rev-vdW-DF2//r²SCAN+rVV10 predicts that a full inhibitor layer of imidazole (bound by imidazole → C3H3N2* + ½ H2) on bare (0001) face of ruthenium (1.57 nm² surface unit cell, packing density 4.4 molecules/nm²) (remark: r2SCAN+rVV10 missed its lab check on layers' densities and losses; this form may be reached only by further steps) has an average ΔE of reaction per molecule of -1.01 eV.
rev-vdW-DF2//r²SCAN+rVV10 gives the reaction SiMe2(C2H4CF3)(NMe2) → SiMe2(C2H4CF3)* + NMe2* (SiMe2(C2H4CF3)(NMe2) = (dimethylamino)dimethyl(3,3,3-trifluoropropyl)silane) on a-HfO$_2$ with an OH site density of 6.7 sites/nm² (cell footprint 1.19 nm²) (remark: r2SCAN+rVV10 missed its lab check on barriers; one patch of a glass that a learned potential made; other bonds change too; the saddle covers only part of the step) an activation energy from the adsorbed state of 0.88 eV and an apparent activation energy relative to the separated reactants of -0.16 eV.
transition-state theory on optB88-vdW//r²SCAN+rVV10 gives bis(ethylcyclopentadienyl)ruthenium adsorbed on a full inhibitor layer of CF3C2H4SH (bound by CF3C2H4SH → C3H4SF3* + ½ H2; 5.6 per nm²) on bare TiN(100) slab (cell footprint 1.78 nm²) (remark: not checked against measurements; with estimated vibrations) an Arrhenius E$_{des}$ for intact molecular desorption at 250 °C of 0.82 eV, a log10 of the molecular desorption rate constant in s⁻¹ at 150 °C of 8.4, a log10 of the molecular desorption rate constant in s⁻¹ at 250 °C of 10.3 and a log10 of the molecular desorption rate constant in s⁻¹ at 350 °C of 11.6.
transition-state theory on r²SCAN+rVV10 predicts that the reaction Hf(OiPr)4 → Hf(OiPr)3* + OiPr* (Hf(OiPr)4 = tetraisopropoxohafnium) at a full inhibitor layer of butanethiol (bound by BuSH → C4H9S* + ½ H2; 6.1 per nm²), less one molecule per cell, on bare W(110) (1.48 nm² cell, gas at 10 Pa) (remark: not checked against measurements; from a constrained structure, not a true saddle; the final products' energy is unknown; the reference layer relaxed to a lower form; with estimated vibrations) has a lg(r$_{net}$ / s⁻¹) per site, competing pathways excluded, T = 150 °C of -66.5, a lg(r$_{net}$ / s⁻¹) per site, competing pathways excluded, T = 250 °C of -54.9 and a lg(r$_{net}$ / s⁻¹) per site, competing pathways excluded, T = 350 °C of -47.0.